crystal  space group  system  theory  calculated VBM–CBM gap [eV]
gahnite (zinc aluminate)  -  under uniaxial strain of +1% in the [110] direction, other dimensions fixed  DD-r2SCANH  7.37
Sr3MoO6  P21/c  -2% isotropic strain within the (100) plane  HSE06  3.73
HfMoSi2C4  P3m1  at the lattice parameters of TiMoSi2C4  HISS  0.00
Sc2PSb  P63/mmc  at the lattice parameters of Sc2PBi  SCAN  0.00
Hf2ZrTi3Ge2Si  Amm2  -  vdW-DF-cx  0.00
NbCr3Al2C2  P3m1  -3% isotropic strain within the (0001) plane  HISS  0.00
SnZnSe2  P3m1  at 6 GPa  rev-vdW-DF2  0.00
PtV2Se6  C2/m  FM ordering  r2SCAN+D3(BJ)  0.00
Cs3MoO3H3  R3  under uniaxial strain of +1% in the [1-100] direction  r2SCAN  3.27
HfTi2PdNi3P4  Pm  -  HSE06  0.00
NbWGe2Si2  C2/m  under biaxial strain of +1.6% in the (001) plane, other dimensions fixed  r2SCAN  0.00
Rb2ScSbSe4  P2/m  -  LDA  1.24
Ti5W  P6/mmm  -  optB88-vdW  0.00
GaB2N2Sb  Fmm2  at the lattice parameters of GaB2N2As  HSE06  0.61
Cd4Mg2SeTe5  Cm  -  HSE06  1.91
VTi2Si2C5  P3m1  at the lattice parameters of NbTi2Si2C5  HSE06  0.00